First-principles data

compound & symmetry & case & theory & remark & result \\
\hline
CsIBr2 (cesium dibromoiodide) & R-3m & - & vdW-DF3-opt1 & - & mean atomic volume 37.4 Å³ per atom \\
Sc2Se3 (scandium(III) selenide) & P-3m1 & two-dimensional crystal, 2L & HSE06+D3 & - & EA 4.71 eV \\
CoCu3Rh2Si6Zr3 & F222 & - & r2SCAN & - & density ρ 6.890 g/cm³; nearest-neighbor distance averaged over all atoms 2.421 angstrom; lattice constant a 5.318 angstrom; b lattice parameter 10.20 angstrom; lattice constant c 15.96 angstrom; average bond length from Rh to its 8 closest atoms 2.517 angstrom \\
CaGe2LaNi4 & P-6m2 & neutral native La interstitial, calculated in a cell of 32 atoms & r2SCAN & - & N(E) within ~0.4 eV of EF 0.659 states/eV per atom \\
Cr2CuTi6V6 & Fmmm & - & r2SCAN+rVV10 & doubtful & N(E) within ~0.4 eV of EF 1.166 states/eV per atom; spin polarization P close to the Fermi level -20.30 %; largest atomic spin magnetic moment 2.622 Bohr magnetons \\
Na2Li2CaBi2 & R-3m & (11-20) surface, 9.9 Å film & r2SCAN & - & surface formation energy 0.45 J m⁻² \\
Co2Fe3Ni5 & P3m1 & - & HSE06 & doubtful: the run may have ended in a false, metastable or unconverged electronic or spin state & N(E) within ~0.4 eV of EF 0.460 states/eV per atom; spin polarization P close to the Fermi level -53.53 %; largest atomic spin magnetic moment 3.120 Bohr magnetons \\
rock salt gallium nitride & Fm-3m & Cr atom occupying a Ga lattice site, 1 in every 27 substituted & HSE06 & - & energy of substitution -1.38 eV \\
AuCu9Pd2 & P4/mmm & - & PBEsol & - & N(E) within ~0.4 eV of EF 0.307 states/eV per atom \\
Ba2Ni2Rh & R-3m & - & SevenNet-0 (machine-learned potential) & - & lowest zone-center optical phonon frequency (negative if imaginary) 37.27 1/cm \\
CFe2Si2Y2 & C2/m & - & PBEsol & - & bulk elastic modulus 139 GPa \\
Au4Ba3Cd2Mg2 & Imm2 & - & r2SCAN & - & average bond length from Cd to its 10 closest atoms 3.224 angstrom \\